Computed values

Within PBEsol, monoclinic Y8Te3 [#12] ((100) biaxial strain, ε∥ = +2%, ε⊥ = 0) is found to have a calculated band gap of 0.00 eV.

Within rVV10, orthorhombic carbon dioxide [#62] (relaxed from Pnma) is found to have an energy of formation of -1.44 eV/atom.

Within HSE06, monoclinic Ni7Pt3Fe2 [#12] is found to have a volume of 12.6 Å³/atom.

Within r2SCAN, monoclinic AlIn5NAs5 [#8] is found to have a lattice constant a of 21.29 Å, a lattice constant b of 4.144 Å, a lattice constant c of 7.196 Å, a density of 5.498 g/cm³, a mean distance to the nearest neighbour of 2.410 Å and a β of the conventional cell of 109.7 °.

hexagonal GaNi2Eu [#194] was studied in HSE06, where its elastic constant C13 equals 26.99 GPa, its elastic constant C33 equals 84.42 GPa, its elastic constant C44 equals 13.90 GPa, its largest spin moment on one atom equals 6.936 μB, its Poisson's ratio (Hill average) equals 0.326 and its longitudinal speed of sound in a polycrystal equals 3.679 km/s.

monoclinic Ba4SiGe3 [#8] (+0.8% [010] uniaxial strain) was studied in HSE06, where its calculated band gap equals 0.00 eV.

orthorhombic NaLaCa2Se4 [#65] was studied in HSE12s, where its calculated smallest direct gap equals 2.904 eV.

rhombohedral GaKC2O6 [#148] was studied in r2SCAN, where its calculated smallest direct gap equals 5.250 eV.

tetragonal Zn2CuMgO4 [#121] was studied in PBEsol+DMFT, where its largest lasting moment of a d shell in the paramagnet equals 0.945 μB and its largest instantaneous moment of a d shell equals 0.976 μB.

tetragonal CuTiHf [#129] (-0.75% (110) biaxial strain) was studied in OFR2, where its density of states within about 0.2 eV of the Fermi level equals 0.559 states/eV per atom.

monoclinic PbGe3SSe3 [#8] was studied in BLYP, where its mean electron mass equals 0.34 m_e.

Within r2SCAN, tetragonal Cu2MoTaTi2 [#99] is found to have a density of states within about 0.2 eV of the Fermi level of 0.742 states/eV per atom.

Within HSE06, hexagonal barium platinate [#182] is found to have a calculated smallest direct gap of 3.928 eV and a hole mass (harmonic mean over directions) of 1.944 m_e.

rhombohedral VFeSc2O6 [#146] (-2.4% (0001) biaxial strain) was studied in optB86b-vdW, where its net moment equals 0.52 μB/atom.

Within MACE-MPA-0 (machine-learned potential), hexagonal In2CN2O2 [#194] is found to have an energy of formation of -0.77 eV/atom.

Within MACE-MPA-0 (machine-learned potential), orthorhombic Cu3Co2Rh2Ir [#69] (remark: without LO-TO splitting) is found to have a top optical phonon of 255 cm-1.

Within r2SCAN, cubic Os3Nb [#221] is found to have a Poisson's ratio (Hill average) of 0.278, a longitudinal speed of sound in a polycrystal of 5.627 km/s, a transverse speed of sound in a polycrystal of 3.121 km/s and an elastic Debye temperature of 420.6 K.

Within rev-vdW-DF2, hexagonal AlB3N2As2 [#187] is found to have a calculated band gap of 0.00 eV.

Within r2SCAN, tetragonal AlTa [#123] is found to have a calculated band gap of 0.00 eV. In experiments on AlTa (phase not stated), the band gap is 0 eV (metallic, no gap).

Within r2SCAN, orthorhombic Y4Sb3Se [#25] is found to have an energy of formation of -1.50 eV/atom.

orthorhombic Ag2MgCaCs2S4 [#21] was studied in r2SCAN, where its volume equals 29.5 Å³/atom.

Within PBEsol, trigonal AlSrGeH [#156] ((10-10) biaxial strain, ε∥ = +2%, ε⊥ = 0) is found to have a mean electron mass of 0.22 m_e.

Within SevenNet-l3i5 (machine-learned potential), Zr2Mo2CrC5 [R3m] (-2% uniaxial strain along [0001]) is found to have a volume of 11.0 Å³/atom.

orthorhombic Cu3NiCo [#44] was studied in r²SCAN+rVV10, where its density of states within about 0.2 eV of the Fermi level equals 0.493 states/eV per atom, its spin polarisation near the Fermi level equals -36.17 % and its largest spin moment on one atom equals 1.994 μB.

tetragonal Al5Ti4Ir [#123] was studied in HSE06, where its bulk modulus equals 135 GPa.

cubic Mo3Ge [#221] was studied in MACE-MPA-0 (machine-learned potential), where its volume equals 15.1 Å³/atom.

Within HSE06, monoclinic Sn3Pb3Se2Te4 [#12] is found to have a calculated smallest direct gap of 0.361 eV.

hexagonal Pd2AsTe [#187] was studied in HSE06, where its calculated band gap equals 0.00 eV.

Na2TlScCl6 [P4/mmm] was studied in PBEsol, where its volume equals 31.6 Å³/atom.

double perovskite La2MgGeO6 was studied in evGW0@PBEsol, where its calculated smallest direct gap equals 7.950 eV.

Within LDA, triclinic C4H8N3O4P [#1] (remark: doubtful) is found to have a mean electron mass of 5.09 m_e.

Within TM, monoclinic SnCo4Fe [#12] is found to have a density of states within about 0.2 eV of the Fermi level of 0.974 states/eV per atom, a spin polarisation near the Fermi level of -60.74 % and a largest spin moment on one atom of 2.470 μB.